Calculations on the reaction Ru(cyclo[C(CHCH3)CHCHCHCH])* → Ru* + cyclo[C(CHCH3)CHCHCHCH]* on Ru/Si-terminated CsCl-type RuSi(110) precovered with 12.3 Si per nm² (0.97 nm² cell) with rev-vdW-DF2 (remark: the surface itself rearranges) yield a Ru-C bond length in the transition state (breaking bond) of 2.92 Å, a magnitude of the imaginary frequency at the transition state in the rigid-slab approximation of 67 1/cm, a net Bader charge of the adsorbate at the transition state of -1.41 e and a ZPE correction to E<sub>a</sub>,fwd of -0.06 eV.